| formula | system | functional | remark | result |
|---|---|---|---|---|
| Ge:Be (Fd-3m, [Be] = 6.8×10²⁰ cm⁻³, 1.56% of Ge sites) | neutral dopants on a regular lattice, r2SCAN cell of the dopant-free crystal | DFT-r2SCAN | - | average relative change in lattice parameter for an unconstrained cell -0.256 %; (Δa/a)/N_dopant -3.74 Å³ |
| BP (F-43m) with 3.12% of the P atoms replaced by Si (1.3×10²¹ cm⁻³) | neutral dopants on a regular lattice, r2SCAN cell of the dopant-free crystal | DFT-r2SCAN | not checked against measurements | average relative change in lattice parameter for an unconstrained cell 0.070 %; (Δa/a)/N_dopant 0.52 Å³; calculated energy gap change attributable purely to doping-induced lattice strain 0.003 eV |
| BAs (F-43m) with C on 1.56% of the As sites (5.7×10²⁰ cm⁻³) | periodic array of neutral dopants, at the undoped r2SCAN lattice | DFT-r2SCAN | not checked against measurements | average relative change in lattice parameter for an unconstrained cell -0.316 %; (Δa/a)/N_dopant -5.54 Å³; calculated energy gap change attributable purely to doping-induced lattice strain -0.010 eV |
| ZnTe (F-43m) with 6.25% of the Te atoms replaced by Cl (1.1×10²¹ cm⁻³) | ordered neutral dopants, lattice constants fixed at pristine r2SCAN+rVV10 values | DFT-r2SCAN | not checked against measurements; rough, as the carriers share unlike valleys | average relative change in lattice parameter for an unconstrained cell -0.043 %; (Δa/a)/N_dopant -0.38 Å³; calculated energy gap change attributable purely to doping-induced lattice strain 0.007 eV |
| GaP (space group F-43m) doped with 7.7×10²⁰ cm⁻³ Cd occupying 3.12% of the Ga sublattice | neutral dopants on a regular lattice, r2SCAN cell of the dopant-free crystal | DFT-r2SCAN | not checked against measurements | average relative change in lattice parameter for an unconstrained cell 0.220 %; (Δa/a)/N_dopant 2.85 Å³; calculated energy gap change attributable purely to doping-induced lattice strain 0.011 eV |
| GaAlAs2 in the P-4m2 structure with 3.12% substitution of As by C (6.8×10²⁰ cm⁻³) | ordered alloy host at its undoped r2SCAN lattice constants, with a periodic neutral impurity array | DFT-r2SCAN | not checked against measurements | average relative change in lattice parameter for an unconstrained cell -0.629 %; stress-free strain along c -0.610 %; lattice strain ε_⊥c for an unconstrained cell -0.638 %; (Δa/a)/N_dopant -9.19 Å³; calculated energy gap change attributable purely to doping-induced lattice strain 0.060 eV |
| AlP (F-43m) with 6.25% of the Al atoms replaced by Ge (1.5×10²¹ cm⁻³) | neutral dopants on a regular lattice, r2SCAN cell of the dopant-free crystal | DFT-r2SCAN | not checked against measurements | average relative change in lattice parameter for an unconstrained cell -0.014 %; (Δa/a)/N_dopant -0.09 Å³; calculated energy gap change attributable purely to doping-induced lattice strain -0.001 eV |